DFT results

formula & symmetry & case & functional & remark & result \\
\hline
SiC & F$\bar{4}$3m & Ti_Si at the C-core Lomer edge dislocation, Burgers vector 1/2⟨110⟩, line along ⟨110⟩, glide plane (001), core structure: 5/7 ring, one defect per 12.3 Å of line & DFT (r2SCAN) & this method missed its lab check in Si; the crystal between the cell's cores is strongly sheared & defect–dislocation binding energy at E$_F$ = E$_V$ + 0.34 eV, positive for attraction 1.31 eV; defect–dislocation binding energy at E$_F$ = E$_V$ + 1.66 eV, positive for attraction 1.31 eV \\
GaAs & F-43m & Bi on As's site at the As core of the Lomer edge dislocation, Burgers vector 1/2⟨110⟩, line along ⟨110⟩, glide plane (001), core structure: 5/7 ring, one defect per 16.0 Å of line & DFT (r2SCAN) & this method missed its lab check in Si; the clean dislocation would itself be charged; the crystal between the cell's cores is strongly sheared & binding energy to the dislocation in charge state 0 (positive = attractive) 0.60 eV \\
AlN & P6$_3$mc & interstitial H at the threading mixed (a+c) dislocation, 1/3⟨11-23⟩(1$\bar{1}$00) slip system, dislocation line along [0001], lowest-energy core configuration found, 1 defect per 10.0 Å of dislocation length & HSE06 on r²SCAN geometries & the same calculation in r2SCAN missed its lab check in Si; may not be converged with the cell's size & defect–dislocation binding energy at E$_F$ = E$_V$ + 1.35 eV, positive for attraction 2.25 eV; defect–dislocation binding energy at E$_F$ = E$_V$ + 4.15 eV, positive for attraction 2.21 eV \\
ZnO & P6$_3$mc & As_O at the perfect basal screw dislocation, Burgers vector 1/3⟨11-20⟩, line along ⟨11-20⟩, core structure: shuffle set, in the middle of a six-membered ring, one defect per 12.9 Å of line & DFT (r2SCAN) & this method missed its lab check in Si; the core shifts or is rebuilt, so it depends on the defects' spacing & E$_b$ to the dislocation (E$_b$ > 0 attractive), E$_F$ at midgap, q$_{core}$ = +3, q$_{bulk}$ = +1 1.96 eV; binding energy to the dislocation in charge state +3 (positive = attractive) 2.90 eV; binding energy to the dislocation in charge state +2 (positive = attractive) 2.27 eV; binding energy to the dislocation in charge state +1 (positive = attractive) 1.84 eV; binding energy to the dislocation in charge state 0 (positive = attractive) 1.16 eV; binding energy to the dislocation in charge state -1 (positive = attractive) 1.02 eV \\
Si & Fd$\bar{3}$m & Pd on an interstitial site at the Shockley partial with a 30° angle between Burgers vector and dislocation line, Burgers vector 1/6⟨112⟩, line along ⟨110⟩, glide plane (111), core structure: glide set, with its core atoms paired along the line, one defect per 15.4 Å of line & HSE06 on r²SCAN geometries & the same calculation in r2SCAN missed its lab check & binding energy to the dislocation in charge state 0 (positive = attractive) 0.76 eV \\
InP & F$\bar{4}$3m & O_P at the In core of the perfect 60° dislocation, Burgers vector 1/2⟨110⟩, line along ⟨110⟩, glide plane (111), core structure: glide set, with a 5/7 ring and a single period, one defect per 16.7 Å of line & HSE06 on r²SCAN geometries & the same calculation in r2SCAN missed its lab check in Si; includes the potential of a charged line, which depends on the cell & defect–dislocation binding energy at E$_F$ = E$_V$ + 0.24 eV, positive for attraction 0.79 eV; defect–dislocation binding energy at E$_F$ = E$_V$ + 1.2 eV, positive for attraction 1.40 eV \\
GaN & P6$_3$mc & calcium on the gallium sublattice at a threading mixed dislocation with b = 1/3⟨11-23⟩, 1/3⟨11-23⟩(1$\bar{1}$00) slip system, dislocation line along [0001], lowest-energy core configuration found, 1 defect per 10.4 Å of dislocation length & dielectric-dependent r²SCAN hybrid on r²SCAN geometries & the same calculation in r2SCAN missed its lab check in Si; may not be converged with the cell's size & binding energy to the dislocation in charge state -1 (positive = attractive) 2.70 eV \\
AlAs & F$\bar{4}$3m & As-site O at the 30° Al-core Shockley partial, Burgers vector 1/6⟨112⟩, line along ⟨110⟩, glide plane (111), core structure: glide set, with its core atoms paired along the line, one defect per 16.1 Å of line & HSE06 on r²SCAN geometries & the same calculation in r2SCAN missed its lab check in Si; includes the potential of a charged line, which depends on the cell & defect–dislocation binding energy at E$_F$ = E$_V$ + 0.86 eV, positive for attraction 1.11 eV; defect–dislocation binding energy at E$_F$ = E$_V$ + 1.83 eV, positive for attraction 1.03 eV \\